Calculated properties

Crystal & Symmetry & Case & Method & Remark & net spin magnetic moment per cell [μB] & Largest single-site spin moment (m$_{max}$) [μB] \\
\hline
trigonal InGa$_3$Se$_2$S$_2$ & P3m1, No. 156 & Sb dopant on a Se site (SbSe) (site 1 of 2), 1 out of 8 & PBE+D3(BJ) & doubtful & 0.330 & 0.027 \\
rhombohedral BaTiO3 & R3m & neutral Ti-on-Ba antisite, 35-atom cell & GGA-PBEsol & doubtful: the moment doesn't fit the electron count, so bands are partly filled on this k-mesh & 1.274 & 0.599 \\
trigonal ordered Sn$_{0.0625}$Ge$_{0.8125}$Si$_{0.125}$ & P3m1, No. 156 & In dopant on a Ge site (InGe) (site 8 of 13), 1 out of 39 & GGA-PBE & doubtful & 0.135 & 0.008 \\
hexagonal In$_2$GaAlO$_6$ & P-6m2, No. 187 & Mg dopant on an In site (MgIn), with 16.7% magnesium & WC & doubtful: a missing or small moment may come from starting with too little spin, or none & 0.000 & 0.000 \\
trigonal TiSn$_2$Se$_6$ & P-3m1, No. 164 & Sb dopant on a Sn site (SbSn), 1 out of 8 & PBE+D3(BJ) & doubtful: the moment doesn't fit the electron count, so bands are partly filled on this k-mesh & 0.727 & 0.065 \\
trigonal ordered In$_{0.5}$Al$_{0.5}$N & P3m1, No. 156 & neutral N vacancy defect (VN) (next to 3 Al and 1 In), 36 atoms/cell & GGA-PBE & doubtful & 0.481 & 0.053 \\
triclinic Ga$_5$AlP$_3$As$_3$ & P1, No. 1 & Sn dopant on an As site (SnAs) (next to 4 Ga), 1 out of 9 & GGA-PBEsol & doubtful & 0.120 & 0.009 \\
trigonal Pb$_2$SnI$_6$ & P-3m1, No. 164 & neutral Sn vacancy defect (VSn), 36 atoms/cell & PBE+D3(BJ) & doubtful: the moment doesn't fit the electron count, so bands are partly filled on this k-mesh & 1.642 & 0.123 \\